Task: estimate the r2SCAN+D3(BJ) result for monoclinic Cd1 I4 Nb1 (C2/m).
Answer: average DOS within approximately ±0.2 eV of the Fermi level 0.758 states/eV per atom

Q: What does DFT-HSE06 give for tetragonal Ag1 Al3 Pr1 (I4mm) (+0.75% biaxial strain in the (100) plane)?
A: The average DOS within approximately ±0.2 eV of the Fermi level is 0.222 states/eV per atom, the spin polarisation of the electronic states near the Fermi level is -3.39 %, the max. atomic spin moment ms is 2.036 μB, the energy difference ΔE with respect to the unstrained lattice is 0.045 meV/atom and the ⟨σ∥⟩ (tension positive) is 1.060 GPa.

Q: What does vdW-DF-C09 give for CdHgMgTe3 (I4mm) (at 1 GPa)?
A: The average DOS within approximately ±0.2 eV of the Fermi level is 0.347 states/eV per atom.

Q: What does r2SCAN-L give for monoclinic Ir2 Pb7 Sn1 (Cm) (+1.5% biaxial strain in the (001) plane)?
A: The average DOS within approximately ±0.2 eV of the Fermi level is 0.468 states/eV per atom.

Task: estimate the r2SCAN+rVV10 result for monoclinic Ge2 Pb2 Si1 (Cm) (+2% uniaxial strain along [100]) (remark: doubtful: the k-mesh, or the interpolation on it, may be too coarse).
Answer: average DOS within approximately ±0.2 eV of the Fermi level 0.152 states/eV per atom

Task: estimate the DFT-HSE06 result for orthorhombic Ir3 Ni4 Pd1 (Pmm2).
Answer: average DOS within approximately ±0.2 eV of the Fermi level 0.801 states/eV per atom

Q: What does DFT-r2SCAN give for Heusler MnCo2Sn (+2% uniaxial strain along [110])?
A: The average DOS within approximately ±0.2 eV of the Fermi level is 0.461 states/eV per atom, the average vF is 4.662 10⁵ m/s, the spin polarisation of the electronic states near the Fermi level is 11.29 %, the max. atomic spin moment ms is 3.483 μB, the orbital moment of the most magnetic element is 0.020 μB and the energy difference ΔE with respect to the unstrained lattice is 3.853 meV/atom.
As measured, unstrained MnCo2Sn (L2_1, Fm-3m) has an ordered moment of 3.6 μB (for Mn).

Task: estimate the r2SCAN+rVV10 result for SnPbAs2 (R3m) (+1.2% shear strain between [11-20] and [1-100]).
Answer: average DOS within approximately ±0.2 eV of the Fermi level 0.418 states/eV per atom, average vF 7.864 10⁵ m/s, energy difference ΔE with respect to the unstrained lattice 0.369 meV/atom and tangential stress 0.387 GPa

Q: What does DFT-r2SCAN give for CeZnIn (P63/mmc) (+0.75% biaxial strain in the (11-20) plane) (remark: doubtful: it relaxed to a cell whose proportions differ from the given one's by over 8%)?
A: The average DOS within approximately ±0.2 eV of the Fermi level is 2.512 states/eV per atom, the spin polarisation of the electronic states near the Fermi level is 82.35 %, the max. atomic spin moment ms is 0.822 μB, the energy difference ΔE with respect to the unstrained lattice is 0.714 meV/atom and the ⟨σ∥⟩ (tension positive) is 0.906 GPa.

Q: What does DFT (LDA) give for tetragonal Al1 C1 Fe2 Pd1 (P4/mmm)?
A: The average DOS within approximately ±0.2 eV of the Fermi level is 0.953 states/eV per atom, the spin polarisation of the electronic states near the Fermi level is -49.83 % and the max. atomic spin moment ms is 0.918 μB.

Q: What does DFT-HSE06 give for Cd3Hg2Se3Te2 (R3m) (at 4 GPa)?
A: The average DOS within approximately ±0.2 eV of the Fermi level is 0.193 states/eV per atom.

Task: estimate the DFT-r2SCAN result for orthorhombic S1 Sn3 (Pmm2) (remark: doubtful: the k-mesh, or the interpolation on it, may be too coarse).
Answer: average DOS within approximately ±0.2 eV of the Fermi level 0.336 states/eV per atom and average vF 8.237 10⁵ m/s

Q: What does HSE12 give for CoAg7 (Fm-3m) (on the lattice of CoPd7)?
A: The average DOS within approximately ±0.2 eV of the Fermi level is 0.219 states/eV per atom, the spin polarisation of the electronic states near the Fermi level is 0.73 % and the max. atomic spin moment ms is 2.046 μB.

Task: estimate the DFT-PBEsol result for rhombohedral Cu1 Ni5 Sb2 (R-3m).
Answer: average DOS within approximately ±0.2 eV of the Fermi level 0.564 states/eV per atom

Q: What does DFT-r2SCAN give for CoB (I41/amd) (-0.5% biaxial strain in the (001) plane) (remark: doubtful: the average over energy may be far from the value at the Fermi level itself, and can even change the other way)?
A: The average DOS within approximately ±0.2 eV of the Fermi level is 0.631 states/eV per atom.

Q: What does DFT-r2SCAN give for tetragonal Ge2 Ir1 Ni2 W1 (P4mm)?
A: The average DOS within approximately ±0.2 eV of the Fermi level is 0.704 states/eV per atom.

Q: What does DFT (LDA) give for rhombohedral Ni1 S6 Ti3 (R-3)?
A: The average DOS within approximately ±0.2 eV of the Fermi level is 0.375 states/eV per atom.

Task: estimate the v2-sregTM result for orthorhombic Ge1 Lu1 Si1 (Cmcm) (on the lattice of YGeSi).
Answer: average DOS within approximately ±0.2 eV of the Fermi level 0.396 states/eV per atom

Q: What does DFT-r2SCAN give for orthorhombic Nb3 V1 (Cmcm) (-1% uniaxial strain along [001])?
A: The average DOS within approximately ±0.2 eV of the Fermi level is 1.456 states/eV per atom, the energy difference ΔE with respect to the unstrained lattice is 0.810 meV/atom and the uniaxial stress (+ tensile, − compressive) is -1.355 GPa.

Q: What does DFT-PBEsol give for hexagonal C2 Nb4 Sn1 Zn1 (P-6m2)?
A: The average DOS within approximately ±0.2 eV of the Fermi level is 0.497 states/eV per atom.

Q: What does DFT (LDA) give for trigonal S4 Se2 V3 (P3m1)?
A: The average DOS within approximately ±0.2 eV of the Fermi level is 0.554 states/eV per atom, the spin polarisation of the electronic states near the Fermi level is -30.55 % and the max. atomic spin moment ms is 0.973 μB.

Task: estimate the SOGGA result for cubic Ag1 F6 K1 Na1 Rb1 (F-43m).
Answer: average DOS within approximately ±0.2 eV of the Fermi level 0.897 states/eV per atom

Q: What does SG4 give for Ni3Sn4 (C2/m) (-3.6% uniaxial strain along [100]) (remark: doubtful: the average over energy may be far from the value at the Fermi level itself, and can even change the other way)?
A: The average DOS within approximately ±0.2 eV of the Fermi level is 0.412 states/eV per atom.

Q: What does vdW-DF-cx give for tetragonal Ge2 Ir1 Rh1 Sr1 (I-4m2) (+1% biaxial strain in the (110) plane)?
A: The average DOS within approximately ±0.2 eV of the Fermi level is 0.282 states/eV per atom, the energy difference ΔE with respect to the unstrained lattice is 2.594 meV/atom and the ⟨σ∥⟩ (tension positive) is 2.082 GPa.

Task: estimate the DFT-r2SCAN result for LaPtAuZn2 (P4/nmm).
Answer: average DOS within approximately ±0.2 eV of the Fermi level 0.574 states/eV per atom

Task: estimate the DFT-r2SCAN result for orthorhombic Au1 Ga4 Pd1 Ti2 (Amm2).
Answer: average DOS within approximately ±0.2 eV of the Fermi level 0.667 states/eV per atom

Q: What does DFT (LDA) give for orthorhombic Al5 Sc3 (Cmmm) (on the lattice of Mg5Sc3)?
A: The average DOS within approximately ±0.2 eV of the Fermi level is 0.686 states/eV per atom.

Q: What does DFT-PBEsol give for cubic Cr3 Si1 (Fm-3m)?
A: The average DOS within approximately ±0.2 eV of the Fermi level is 0.873 states/eV per atom, the average vF is 2.926 10⁵ m/s, the spin polarisation of the electronic states near the Fermi level is -2.04 %, the shear modulus (VRH average) is 93.27 GPa, the Young's modulus E in the Hill approximation is 246.8 GPa and the elastic stiffness coefficient c11 is 300.9 GPa.
In the lab, Cr3 Si1 (Pm-3n) shows a shear modulus of 137 GPa and a Young's modulus of 350 GPa.

Q: What does WC give for LaAu4Al3 (P4/mmm)?
A: The average DOS within approximately ±0.2 eV of the Fermi level is 0.541 states/eV per atom.

Task: estimate the v2-sregTM result for Ta6InSn (Pm-3).
Answer: average DOS within approximately ±0.2 eV of the Fermi level 1.346 states/eV per atom

Q: What does WC give for tetragonal Cu2 Mn2 N1 (P4/mmm)?
A: The average DOS within approximately ±0.2 eV of the Fermi level is 0.665 states/eV per atom, the spin polarisation of the electronic states near the Fermi level is -12.27 %, the max. atomic spin moment ms is 3.521 μB, the magnetocrystalline anisotropy energy (positive for an easy axis) is 0.069 meV/atom, the Ku is 0.981 MJ/m³ and the orbital moment of the most magnetic element is 0.022 μB.

Q: What does DFT (LDA) give for tetragonal Co1 Pt2 Sc3 (P4/mmm) (+1.5% biaxial strain in the (001) plane)?
A: The average DOS within approximately ±0.2 eV of the Fermi level is 0.696 states/eV per atom.